DFT results

| compound | system | method | remark | net per-cycle Si growth at 400 °C [atoms/nm²] | net per-cycle Ti growth at 400 °C [atoms/nm²] |
|---|---|---|---|---|---|
| TiBr4/purge/SiH2Cl2/purge sequence for thermal ALD of TiSi2 on Si-terminated C49-TiSi2(021) (cell with a < c < b) | doses: 10 Pa for 2 s then 100 Pa for 10 s, with 5 s purges | a mean-field microkinetic model on RPBE//rev-vdW-DF2 (worse than guessing on published processes) | this model missed its lab check; no growth of TiSi2; that may be false, as this functional puts deposition too far uphill | 0.00 | 0.00 |